Computed values

We ran HSE06 on N substituting for O near the a-SiO2/a-InGaZnO4 interface (mixed Ga/In coordination (1 Ga, 2 In), 1.3 Å inside a-InGaZnO4 from interface 1) (remark: one site in one model; a metastable level; the glass itself may hold the carrier; includes a wider rearrangement of the stack; a lower state of another sort isn't counted; not converged with the cell's size; an unsure charge correction; this method missed its lab check; includes rebonding) and found that its vertical CTL (+4 → +5) referenced to the VBM of a-InGaZnO4 is -0.09 eV, its E_relax after vertical transition (+4 → +5) is 2.09 eV and its ΔQ (+5/+4) is 8.8 amu^½ Å.